Relaxed structures from a DFT study of a Mo vacancy near the interface of amorphous HfO2 on monolayer MoS2

They can include metastable forms and reference structures, such as a clean host or a free molecule. Learned potentials proposed many of the starting structures, and made any amorphous part.

A periodic cell (H8Hf46Mo15O96S32, charge +3, net moment 3 μB), relaxed in r2SCAN+rVV10:
197
Lattice="12.6898 0 0 0 10.9897 0 0 0 19.6023" pbc="T T T"
S 11.794 1.212 1.449
S 10.216 3.945 1.51
S 0.744 3.961 1.453
S 2.385 6.647 1.494
S 11.841 6.693 1.46
S 0.796 9.427 1.465
S 10.255 9.459 1.523
S 2.314 1.217 1.619
S 8.643 1.21 1.581
S 3.969 3.939 1.575
S 7.076 3.972 1.614
S 8.645 6.711 1.58
S 7.078 9.456 1.632
S 5.542 6.686 1.656
S 3.968 9.368 1.651
S 5.218 1.01 2.28
Mo 0.681 0.318 3.004
Mo 11.851 3.037 3.022
Mo 0.743 5.774 3.024
Mo 11.871 8.527 3.025
Mo 10.29 0.299 3.088
Mo 8.67 3.04 3.137
Mo 2.287 3.092 3.075
Mo 3.916 5.771 3.144
Mo 10.271 5.785 3.059
Mo 2.336 8.441 3.067
Mo 8.705 8.528 3.138
Mo 7.259 0.244 3.237
Mo 5.537 3.177 3.225
Mo 7.121 5.789 3.201
Mo 5.542 8.454 3.204
S 5.315 1.067 4.365
S 2.359 1.134 4.519
S 11.895 1.239 4.592
S 0.708 3.958 4.615
S 10.311 3.97 4.621
S 2.281 6.668 4.647
S 11.873 6.689 4.572
S 3.873 9.369 4.628
S 10.338 9.437 4.624
S 0.759 9.457 4.581
S 8.798 1.25 4.748
S 3.847 3.957 4.73
S 8.756 6.701 4.704
S 7.143 3.976 4.781
S 5.489 6.659 4.76
S 7.139 9.394 4.763
O 2.171 1.197 6.03
H 10.898 8.165 6.769
H 8.284 10.01 6.78
H 8.596 3.519 7.144
O 11.531 10.79 7.095
O 11.731 7.98 7.22
O 11.541 2.602 7.329
O 8.837 10.575 7.328
Hf 10.227 1.188 7.433
H 5.929 5.526 7.46
O 6.452 6.347 7.534
O 3.129 6.659 7.612
O 3.961 9.924 7.816
O 8.501 2.891 7.879
O 4.925 4.033 7.852
O 1.584 9.972 7.902
O 0.919 4.961 7.969
O 4.813 1.243 8.145
Hf 2.715 0.741 8.21
Hf 3.115 4.769 8.246
O 2.287 2.823 8.27
Hf 12.2 6.294 8.348
O 10.771 4.972 8.41
O 7.173 9.006 8.53
Hf 12.375 9.665 8.458
Hf 6.246 2.728 8.64
Hf 2.87 8.353 8.564
Hf 0.213 3.08 8.682
Hf 5.651 10.348 8.787
O 0.829 7.807 8.969
O 7.166 0.771 9.172
O 0.575 1.128 9.182
O 10.157 0.684 9.337
Hf 6.838 7.049 9.296
O 8.794 6.428 9.444
Hf 8.793 10.002 9.404
O 4.874 8.021 9.507
O 10.411 8.829 9.465
O 7.116 4.498 9.595
Hf 9.255 4.404 9.659
O 2.846 0.307 10.2
O 3.323 5.25 10.181
O 10.999 3.175 10.36
O 11.95 6.476 10.373
O 5.637 2.589 10.514
O 0.743 3.735 10.542
O 0.12 9.838 10.457
O 2.653 8.286 10.665
O 5.491 10.624 10.719
O 8.36 2.724 10.9
O 8.125 8.527 10.862
Hf 9.884 7.326 10.975
O 6.07 6.266 11.117
Hf 0.888 0.642 11.173
Hf 10.061 1.596 11.226
Hf 4.18 6.984 11.242
Hf 0.52 7.998 11.164
O 8.604 10.974 11.256
Hf 6.832 1.11 11.372
O 9.999 5.282 11.39
Hf 6.457 4.22 11.6
Hf 2.501 4.036 11.725
Hf 11.969 4.683 11.713
Hf 3.727 10.287 11.793
O 1.192 5.597 12.039
O 11.336 8.231 12.106
O 11.786 0.879 12.173
O 1.752 2.193 12.319
O 4.562 4.232 12.401
O 4.806 8.626 12.405
O 1.799 10.356 12.464
Hf 7.982 9.35 12.756
O 4.29 0.684 12.976
O 6.628 2.472 12.975
O 7.869 4.756 13.012
O 9.006 7.433 12.997
O 1.208 7.988 13.02
O 3.443 6.568 13.14
O 6.841 10.924 13.123
O 9.53 1.777 13.207
O 12.095 3.601 13.382
O 9.682 9.892 13.496
O 11.902 6.193 13.689
O 2.428 4.157 13.773
Hf 10.873 0.451 14.126
Hf 1.46 6.191 14.062
Hf 10.78 8.013 14.082
Hf 8.274 3.091 14.249
O 5.724 6.021 14.245
Hf 1.078 2.594 14.259
Hf 4.716 7.815 14.297
O 6.882 8.384 14.342
Hf 5.615 0.966 14.411
Hf 7.768 6.356 14.398
Hf 1.322 9.547 14.378
Hf 4.345 4.558 14.516
O 11.971 9.691 14.503
O 1.491 0.586 14.753
O 3.261 9.151 14.85
O 4.484 2.553 15.142
Hf 11.283 4.852 15.234
O 9.711 6.245 15.152
O 12.177 1.78 15.375
O 9.925 3.317 15.432
O 0.639 4.641 15.41
O 1.007 7.649 15.395
O 7.246 1.861 15.487
O 7.539 4.594 15.503
O 3.137 5.943 15.517
O 5.428 10.411 15.659
O 9.895 0.603 15.807
O 9.671 8.783 15.877
O 1.979 2.659 16.183
O 4.968 7.91 16.332
O 11.694 6.594 16.471
O 7.569 7.024 16.479
O 4.989 4.547 16.627
Hf 6.779 8.982 16.556
O 1.365 9.728 16.693
Hf 1.008 0.756 16.793
Hf 3.612 9.568 16.859
Hf 10.945 2.135 17.057
Hf 3.96 2.511 17.132
Hf 9.879 7.186 17.127
O 11.521 4.128 17.216
O 7.8 10.589 17.159
Hf 6.919 5.139 17.312
Hf 0.524 7.805 17.292
O 11.783 0.175 17.441
O 3.074 0.586 17.352
Hf 0.921 4.05 17.371
Hf 9.978 10.244 17.366
Hf 7.474 1.618 17.455
Hf 3.493 6.042 17.487
O 2.799 7.974 17.837
O 1.322 5.998 17.915
O 5.545 1.636 17.961
O 11.334 8.534 17.96
O 0.253 2.259 18.07
O 7.551 3.499 18.118
O 2.96 4.058 18.107
O 9.458 1.336 18.202
O 8.891 5.705 18.218
O 5.391 9.487 18.164
O 8.713 8.599 18.308
O 5.384 6.217 18.484
H 5.593 10.358 18.542
H 9.287 4.89 18.551
H 5.545 7.115 18.806
H 8.634 8.403 19.247

A periodic cell (H8Hf46Mo15O96S32), relaxed in r2SCAN+rVV10:
197
Lattice="12.6898 0 0 0 10.9897 0 0 0 19.6023" pbc="T T T"
S 6.718 1.057 1.409
S 9.832 1.04 1.535
S 4.967 3.681 1.513
S 8.218 3.768 1.525
S 11.381 3.779 1.524
S 6.591 6.412 1.545
S 0.241 6.516 1.542
S 9.761 6.534 1.526
S 4.99 9.064 1.546
S 11.334 9.271 1.532
S 0.267 1 1.558
S 1.829 3.708 1.582
S 3.371 6.444 1.56
S 1.856 9.239 1.57
S 8.062 9.282 1.603
S 3.592 0.851 1.949
Mo 6.588 2.845 3.035
Mo 11.357 0.097 3.106
Mo 8.173 0.216 3.054
Mo 0.235 2.835 3.122
Mo 9.802 2.871 3.081
Mo 4.987 5.503 3.084
Mo 1.8 5.554 3.116
Mo 8.196 5.577 3.087
Mo 11.344 5.611 3.086
Mo 6.469 8.222 3.108
Mo 0.226 8.34 3.105
Mo 3.385 8.26 3.142
Mo 9.732 8.355 3.077
Mo 1.785 0.08 3.162
Mo 3.399 2.823 3.17
S 6.595 1.004 4.549
S 9.771 1.055 4.639
S 8.178 3.75 4.619
S 11.349 3.806 4.644
S 6.579 6.408 4.643
S 9.747 6.534 4.647
S 8.072 9.291 4.579
S 11.31 9.262 4.615
S 0.204 1.008 4.686
S 5.038 3.693 4.66
S 1.808 3.754 4.707
S 3.407 6.413 4.653
S 0.222 6.511 4.664
S 4.977 9.076 4.695
S 1.818 9.204 4.696
S 3.322 0.964 4.815
O 2.618 1.249 6.187
H 10.673 8.152 6.671
H 8.169 10.095 6.678
H 8.233 3.515 7.124
O 11.237 10.833 7.165
O 11.42 7.998 7.261
Hf 9.947 1.237 7.412
O 11.265 2.648 7.38
O 8.482 10.701 7.364
H 5.528 5.564 7.481
O 5.994 6.407 7.62
O 2.776 6.711 7.7
O 8.174 2.973 7.932
O 4.588 4.054 7.923
O 3.66 9.969 7.879
O 0.607 4.977 8.02
O 1.268 10.047 7.971
Hf 2.458 0.804 8.217
O 4.533 1.28 8.299
Hf 2.785 4.813 8.28
Hf 11.895 6.32 8.35
O 1.969 2.862 8.381
O 10.441 5.035 8.421
Hf 12.059 9.691 8.508
Hf 2.545 8.42 8.605
O 6.871 9.045 8.572
Hf 5.937 2.768 8.677
Hf 12.588 3.112 8.752
Hf 5.349 10.381 8.833
O 0.503 7.85 9.006
O 6.874 0.811 9.242
O 0.234 1.175 9.26
Hf 6.502 7.104 9.327
O 9.824 0.764 9.362
Hf 8.47 10.094 9.416
O 8.468 6.494 9.453
O 10.092 8.906 9.5
O 6.791 4.57 9.642
O 4.561 8.103 9.577
Hf 8.925 4.466 9.658
O 3.005 5.304 10.223
O 2.541 0.349 10.267
O 10.685 3.254 10.383
O 11.622 6.52 10.381
O 12.51 9.867 10.514
O 5.343 2.649 10.567
O 0.416 3.817 10.604
O 2.324 8.318 10.705
O 5.208 10.663 10.777
O 8.049 2.793 10.924
O 7.814 8.6 10.898
Hf 9.556 7.398 10.981
Hf 0.596 0.674 11.207
Hf 9.746 1.666 11.233
O 5.755 6.331 11.167
Hf 0.207 8.013 11.194
O 8.295 0.048 11.297
Hf 3.862 7.045 11.283
Hf 6.524 1.168 11.416
O 9.664 5.351 11.407
Hf 6.145 4.282 11.64
Hf 11.632 4.761 11.74
Hf 2.172 4.11 11.754
Hf 3.432 10.369 11.842
O 0.865 5.694 12.065
O 11.017 8.27 12.122
O 11.475 0.952 12.189
O 1.441 2.257 12.349
O 4.243 4.301 12.438
O 4.484 8.688 12.447
O 1.513 10.416 12.526
Hf 7.666 9.417 12.783
O 4.01 0.776 13.007
O 6.324 2.541 13.023
O 8.685 7.499 13.023
O 7.554 4.819 13.053
O 0.88 8.061 13.059
O 6.55 0.012 13.185
O 9.213 1.858 13.226
O 3.121 6.635 13.183
O 11.776 3.674 13.404
O 9.379 9.956 13.494
O 11.578 6.262 13.719
O 2.094 4.238 13.798
Hf 10.559 0.526 14.12
Hf 1.139 6.27 14.099
Hf 10.455 8.082 14.099
Hf 0.749 2.665 14.277
Hf 7.945 3.156 14.31
O 5.401 6.098 14.268
Hf 4.405 7.896 14.342
Hf 7.445 6.425 14.428
O 6.561 8.45 14.365
Hf 0.996 9.617 14.415
Hf 5.319 1.05 14.467
Hf 4.011 4.651 14.55
O 11.649 9.763 14.511
O 1.162 0.659 14.775
O 2.926 9.208 14.89
O 4.155 2.642 15.159
O 9.39 6.314 15.177
Hf 10.958 4.932 15.269
O 11.848 1.854 15.38
O 0.313 4.724 15.434
O 0.654 7.72 15.429
O 9.611 3.395 15.455
O 7.212 4.673 15.541
O 6.919 1.954 15.573
O 2.804 6.032 15.555
O 5.091 10.463 15.65
O 9.577 0.676 15.79
O 9.353 8.845 15.857
O 1.639 2.737 16.191
O 4.647 7.985 16.369
O 11.358 6.658 16.519
O 7.246 7.096 16.484
O 4.655 4.65 16.641
Hf 6.458 9.056 16.614
O 1.013 9.805 16.715
Hf 0.665 0.834 16.813
Hf 3.287 9.651 16.891
Hf 10.612 2.216 17.07
Hf 3.611 2.598 17.145
O 7.471 10.699 17.109
O 11.195 4.205 17.234
Hf 9.536 7.265 17.152
Hf 0.186 7.883 17.328
Hf 9.628 10.332 17.337
O 11.439 0.257 17.445
O 2.722 0.665 17.358
Hf 0.595 4.131 17.392
Hf 6.574 5.236 17.358
Hf 3.167 6.134 17.544
Hf 7.105 1.698 17.577
O 2.451 8.06 17.836
O 5.158 1.701 17.945
O 0.996 6.078 17.923
O 10.97 8.623 17.95
O 12.608 2.339 18.069
O 2.626 4.144 18.106
O 5.057 9.615 18.145
O 9.119 1.431 18.18
O 7.165 3.59 18.151
O 8.536 5.785 18.225
O 8.319 8.691 18.23
O 5.048 6.285 18.524
H 5.227 10.434 18.634
H 8.91 5.031 18.697
H 5.197 7.023 19.132
H 8.183 8.711 19.194

A periodic cell (H8Hf46Mo15O96S32, charge +1, net moment 1 μB), relaxed in r2SCAN+rVV10:
197
Lattice="12.6898 0 0 0 10.9897 0 0 0 19.6023" pbc="T T T"
S 6.748 1.078 1.408
S 9.858 1.051 1.539
S 5.004 3.694 1.535
S 8.251 3.786 1.526
S 11.417 3.791 1.53
S 6.625 6.434 1.544
S 0.285 6.532 1.549
S 9.804 6.542 1.528
S 5.026 9.091 1.543
S 11.387 9.282 1.532
S 0.296 1.022 1.564
S 1.861 3.73 1.592
S 3.415 6.464 1.572
S 1.907 9.262 1.591
S 8.133 9.284 1.579
S 3.619 0.878 1.945
Mo 8.195 0.199 3.04
Mo 6.641 2.843 3.045
Mo 11.389 0.107 3.109
Mo 0.268 2.851 3.133
Mo 9.829 2.886 3.084
Mo 5.029 5.529 3.094
Mo 1.839 5.576 3.129
Mo 8.229 5.599 3.088
Mo 11.384 5.624 3.092
Mo 6.532 8.263 3.086
Mo 0.271 8.355 3.113
Mo 9.782 8.368 3.076
Mo 1.807 0.108 3.17
Mo 3.415 2.848 3.183
Mo 3.451 8.276 3.164
S 6.614 1.024 4.558
S 9.788 1.058 4.63
S 8.218 3.773 4.624
S 6.619 6.455 4.644
S 9.786 6.546 4.648
S 8.128 9.295 4.577
S 11.355 9.276 4.625
S 0.224 1.023 4.698
S 5.072 3.711 4.667
S 1.833 3.777 4.724
S 11.377 3.817 4.653
S 3.45 6.428 4.671
S 0.26 6.528 4.675
S 5.003 9.13 4.689
S 1.857 9.233 4.706
S 3.323 1.003 4.848
O 2.604 1.294 6.193
H 8.143 10.094 6.694
H 10.573 8.117 6.753
H 8.239 3.515 7.138
O 11.218 10.822 7.156
O 11.387 7.977 7.251
Hf 9.937 1.236 7.437
O 11.267 2.635 7.361
O 8.465 10.713 7.361
H 5.519 5.551 7.495
O 5.986 6.4 7.605
O 2.767 6.707 7.688
O 8.173 2.951 7.929
O 4.576 4.047 7.911
O 3.642 9.967 7.867
O 0.598 4.973 8.007
O 1.25 10.047 7.961
Hf 2.436 0.799 8.249
O 4.515 1.27 8.303
Hf 2.776 4.809 8.284
O 1.959 2.861 8.381
O 10.434 5.016 8.421
Hf 11.883 6.31 8.356
Hf 12.039 9.678 8.504
Hf 2.531 8.416 8.599
O 6.86 9.042 8.559
Hf 5.922 2.757 8.68
Hf 12.576 3.111 8.75
Hf 5.329 10.367 8.841
O 0.488 7.848 8.991
O 6.859 0.8 9.243
O 0.237 1.176 9.259
Hf 6.494 7.099 9.319
O 9.825 0.751 9.371
O 8.458 6.487 9.447
Hf 8.453 10.09 9.42
O 10.077 8.9 9.488
O 6.782 4.558 9.633
O 4.552 8.113 9.569
Hf 8.915 4.458 9.665
O 2.997 5.302 10.221
O 2.532 0.339 10.271
O 10.676 3.244 10.384
O 11.613 6.517 10.381
O 12.495 9.863 10.504
O 5.328 2.643 10.567
O 0.405 3.82 10.598
O 2.31 8.31 10.696
O 5.193 10.66 10.783
O 8.039 2.787 10.925
O 7.8 8.595 10.891
Hf 9.543 7.393 10.978
Hf 0.578 0.667 11.212
Hf 9.735 1.66 11.242
O 5.743 6.325 11.152
Hf 0.195 8.011 11.192
O 8.284 0.043 11.297
Hf 3.852 7.045 11.279
Hf 6.512 1.163 11.417
O 9.654 5.347 11.404
Hf 6.132 4.278 11.636
Hf 11.623 4.756 11.743
Hf 2.162 4.105 11.752
Hf 3.422 10.363 11.853
O 0.855 5.687 12.064
O 11.003 8.269 12.117
O 11.463 0.941 12.194
O 1.425 2.252 12.344
O 4.233 4.294 12.435
O 4.473 8.681 12.448
O 1.497 10.407 12.523
Hf 7.654 9.411 12.782
O 3.991 0.774 13.013
O 6.312 2.536 13.021
O 7.543 4.815 13.048
O 8.672 7.494 13.019
O 0.865 8.054 13.056
O 6.536 0.006 13.183
O 9.204 1.85 13.229
O 3.109 6.629 13.174
O 11.764 3.664 13.406
O 9.366 9.951 13.496
O 11.566 6.253 13.711
O 2.086 4.229 13.796
Hf 10.548 0.516 14.124
Hf 1.13 6.262 14.094
Hf 10.444 8.074 14.093
Hf 0.74 2.657 14.275
Hf 7.937 3.154 14.301
O 5.39 6.088 14.264
Hf 4.39 7.882 14.342
Hf 7.433 6.419 14.424
O 6.548 8.444 14.365
Hf 0.984 9.609 14.414
Hf 5.307 1.044 14.465
Hf 4.003 4.638 14.545
O 11.637 9.754 14.515
O 1.152 0.651 14.776
O 2.917 9.202 14.886
O 4.149 2.635 15.165
O 9.38 6.306 15.171
Hf 10.949 4.923 15.262
O 11.84 1.846 15.386
O 0.304 4.717 15.43
O 0.651 7.712 15.427
O 9.599 3.388 15.458
O 7.203 4.665 15.539
O 2.8 6.028 15.546
O 6.911 1.949 15.563
O 5.081 10.458 15.652
O 9.565 0.672 15.796
O 9.341 8.841 15.857
O 1.633 2.729 16.192
O 4.636 7.974 16.373
O 11.35 6.654 16.509
O 7.232 7.087 16.48
O 4.646 4.645 16.645
Hf 6.448 9.053 16.602
O 1.004 9.797 16.716
Hf 0.655 0.826 16.814
Hf 3.275 9.643 16.887
Hf 10.603 2.21 17.071
Hf 3.604 2.587 17.147
Hf 9.525 7.253 17.141
O 7.459 10.695 17.119
O 11.187 4.199 17.234
Hf 0.175 7.874 17.321
Hf 9.618 10.322 17.334
O 2.713 0.658 17.365
Hf 0.587 4.124 17.386
Hf 6.563 5.23 17.352
O 11.428 0.25 17.453
Hf 3.16 6.128 17.532
Hf 7.104 1.7 17.557
O 2.446 8.053 17.845
O 0.989 6.071 17.923
O 5.159 1.691 17.95
O 10.957 8.61 17.957
O 12.603 2.334 18.076
O 2.62 4.137 18.112
O 5.047 9.621 18.145
O 9.108 1.431 18.19
O 7.154 3.59 18.164
O 8.527 5.784 18.234
O 8.302 8.677 18.218
O 5.039 6.282 18.535
H 5.216 10.478 18.567
H 8.907 5.005 18.657
H 5.191 7.074 19.07
H 8.17 8.674 19.179

A periodic cell (H8Hf46Mo15O96S32, charge -1, net moment 1 μB), relaxed in r2SCAN+rVV10:
197
Lattice="12.6898 0 0 0 10.9897 0 0 0 19.6023" pbc="T T T"
S 6.711 1.038 1.359
S 9.809 1.001 1.524
S 4.935 3.631 1.511
S 8.213 3.746 1.504
S 11.357 3.743 1.515
S 3.345 6.392 1.548
S 6.567 6.383 1.539
S 0.218 6.478 1.539
S 9.744 6.499 1.517
S 11.317 9.236 1.534
S 0.244 0.961 1.554
S 1.787 3.675 1.565
S 4.953 9.046 1.56
S 1.826 9.206 1.568
S 8.044 9.231 1.59
S 3.546 0.835 1.936
Mo 8.162 0.152 3.035
Mo 6.602 2.798 3.007
Mo 11.33 0.072 3.1
Mo 0.207 2.799 3.114
Mo 9.776 2.838 3.068
Mo 1.771 5.508 3.111
Mo 4.968 5.458 3.072
Mo 8.177 5.543 3.076
Mo 11.32 5.575 3.08
Mo 3.366 8.211 3.127
Mo 6.462 8.187 3.112
Mo 0.209 8.296 3.103
Mo 9.709 8.315 3.07
Mo 1.75 0.031 3.166
Mo 3.336 2.787 3.156
S 6.555 0.975 4.494
S 9.735 1.019 4.63
S 5.017 3.632 4.628
S 8.159 3.716 4.609
S 11.32 3.768 4.635
S 3.389 6.363 4.646
S 6.556 6.363 4.635
S 9.725 6.497 4.641
S 11.285 9.228 4.599
S 8.06 9.252 4.581
S 0.173 0.974 4.681
S 1.77 3.718 4.707
S 0.197 6.468 4.662
S 4.953 9.063 4.665
S 1.8 9.16 4.689
S 3.296 0.93 4.796
O 2.595 1.216 6.19
H 10.873 8.238 6.538
H 8.197 10.087 6.667
H 8.22 3.526 7.108
O 11.247 10.841 7.172
O 11.461 8.033 7.277
Hf 9.95 1.236 7.383
O 11.254 2.659 7.4
O 8.482 10.696 7.366
H 5.535 5.593 7.451
O 6.007 6.424 7.625
O 2.774 6.72 7.713
O 8.163 3.003 7.931
O 4.59 4.071 7.932
O 3.673 9.976 7.899
O 0.607 4.986 8.035
O 1.281 10.052 7.989
Hf 2.472 0.816 8.193
O 4.545 1.299 8.287
Hf 2.786 4.822 8.279
Hf 11.903 6.341 8.342
O 1.969 2.87 8.394
O 10.446 5.058 8.421
Hf 12.075 9.713 8.523
Hf 2.555 8.428 8.617
O 6.874 9.054 8.589
Hf 5.944 2.791 8.674
Hf 12.585 3.118 8.759
Hf 5.369 10.409 8.821
O 0.516 7.857 9.034
O 6.883 0.834 9.242
O 0.218 1.177 9.267
Hf 6.505 7.11 9.335
O 9.816 0.782 9.351
Hf 8.483 10.102 9.415
O 8.476 6.507 9.459
O 10.105 8.92 9.515
O 4.563 8.083 9.584
Hf 8.931 4.481 9.65
O 6.795 4.592 9.65
O 3.009 5.312 10.227
O 2.544 0.369 10.271
O 10.691 3.269 10.38
O 11.624 6.529 10.381
O 12.522 9.876 10.534
O 5.351 2.663 10.569
O 0.42 3.82 10.616
O 2.338 8.336 10.721
O 5.217 10.671 10.767
O 8.053 2.808 10.924
O 7.826 8.611 10.905
Hf 9.564 7.408 10.985
Hf 0.61 0.687 11.208
Hf 9.749 1.678 11.224
O 5.768 6.343 11.187
Hf 0.216 8.017 11.201
O 8.299 0.061 11.295
Hf 3.872 7.049 11.292
Hf 6.527 1.178 11.416
O 9.668 5.36 11.409
Hf 6.155 4.293 11.647
Hf 11.637 4.773 11.74
Hf 2.177 4.122 11.758
Hf 3.438 10.38 11.835
O 0.872 5.711 12.066
O 11.027 8.275 12.128
O 11.479 0.97 12.184
O 1.452 2.268 12.358
O 4.249 4.318 12.442
O 4.496 8.701 12.447
O 1.528 10.433 12.536
Hf 7.675 9.428 12.787
O 4.032 0.783 13.001
O 6.332 2.55 13.029
O 8.695 7.509 13.029
O 7.562 4.826 13.062
O 0.891 8.075 13.067
O 6.562 0.025 13.19
O 9.218 1.871 13.222
O 3.129 6.651 13.199
O 11.785 3.691 13.406
O 9.391 9.968 13.489
O 11.587 6.276 13.726
O 2.098 4.255 13.801
Hf 10.567 0.542 14.114
Hf 1.147 6.285 14.107
Hf 10.463 8.095 14.105
Hf 0.755 2.68 14.281
Hf 7.947 3.16 14.325
O 5.407 6.114 14.276
Hf 4.418 7.918 14.345
Hf 7.452 6.435 14.431
O 6.572 8.462 14.366
Hf 1.006 9.631 14.421
Hf 5.328 1.063 14.476
O 11.658 9.778 14.508
Hf 4.015 4.67 14.558
O 1.169 0.674 14.779
O 2.935 9.223 14.897
O 4.157 2.655 15.155
O 9.397 6.325 15.181
Hf 10.964 4.946 15.273
O 11.852 1.869 15.376
O 0.318 4.739 15.44
O 0.659 7.734 15.436
O 9.619 3.407 15.453
O 7.215 4.684 15.544
O 6.923 1.963 15.592
O 2.803 6.038 15.57
O 5.099 10.474 15.657
O 9.586 0.686 15.783
O 9.359 8.855 15.854
O 1.64 2.752 16.194
O 4.658 8.002 16.366
O 11.364 6.672 16.524
O 7.255 7.104 16.485
O 4.659 4.66 16.643
Hf 6.47 9.064 16.629
O 1.019 9.819 16.718
Hf 0.671 0.848 16.816
Hf 3.299 9.666 16.9
Hf 10.616 2.228 17.068
Hf 3.613 2.617 17.146
O 7.48 10.713 17.097
O 11.198 4.218 17.234
Hf 9.541 7.279 17.157
Hf 0.193 7.899 17.337
Hf 9.634 10.348 17.337
O 11.446 0.269 17.436
O 2.727 0.678 17.353
Hf 0.597 4.146 17.401
Hf 6.582 5.246 17.366
Hf 7.1 1.697 17.617
Hf 3.17 6.145 17.561
O 2.455 8.073 17.831
O 5.15 1.725 17.944
O 0.997 6.094 17.927
O 10.972 8.641 17.944
O 12.608 2.351 18.065
O 7.179 3.597 18.14
O 2.626 4.159 18.108
O 9.13 1.435 18.172
O 8.54 5.796 18.22
O 8.319 8.707 18.224
O 5.069 9.605 18.152
O 5.056 6.299 18.515
H 8.908 5.067 18.735
H 5.239 10.348 18.748
H 5.202 6.991 19.178
H 8.182 8.731 19.193
